Simulation summary

An O atom (bonded to 1 H at 0.96 Å, 1 Si at 1.67 Å and 1 Zr at 2.28 Å; bonded to the added H; 1.6 Å into the amorphous SiO2 from the interface) at interstitial H (charge +1; 2.0 Å into the amorphous SiO2 from the interface) in a stack of amorphous ZrO2 on amorphous SiO2 was studied in PBEsol ΔSCF on HSE06 geometries (remark: atoms' shifts narrowly missed their lab check; one small model of the interface), where its O 1s ΔBE, final-state part (with defect minus without, same atom) equals 0.93 eV.
A Zn atom (bonded to 4 O; 3.16 Å from the defect) at interstitial H (charge +1; as a hydroxyl; nearest metals Ga at 2.3 Å, Zn at 2.4 Å, Zn at 2.5 Å, Zn at 2.7 Å and Ga at 2.9 Å) in amorphous phase of In-Ga-Zn-O with 1:3:2 cation stoichiometry was studied in HSE06 on r2SCAN geometries (remark: such values missed their lab check; a learned potential made the glass; includes a lasting rearrangement of the glass), where its ⁶⁷Zn quadrupolar coupling constant C_Q equals 26.8 MHz.
A Zn atom (bonded to 4 O; 2.83 Å from the defect) at an O vacancy holding one H (charge +1; as H on metal; the missing O was bonded to 2 In and 2 Zn; nearest metals Zn at 1.7 Å, In at 2.0 Å, In at 2.6 Å, Zn at 2.8 Å and Zn at 3.0 Å) in amorphous phase of In-Ga-Zn-O with 5:1:6 cation stoichiometry was studied in r2SCAN meta-GGA (remark: not checked against measurements; a learned potential made the glass; without the cell's charged background, about 0.2 eV higher per unit of positive charge; with the core hole its sign may differ), where its initial-state ΔBE(Zn 1s) vs. the Zn mean in the defect-free film equals 0.46 eV and its Zn 1s binding energy shift in the initial-state approximation, relative to the same atom without the defect equals 0.43 eV.
Within r2SCAN meta-GGA, N_C near the interface of SiO₂ with the polar (0001) and (000-1) faces of 4H-SiC (SiC side of interface 1 between Si-face 4H-SiC(0001) and SiO₂, depth 6.4 Å, site with bonds to 4 Si) (remark: one site in one model; shallow levels aren't counted) is found to have a most stable charge state from the VBM to the CBM of 4H-SiC of 1 e.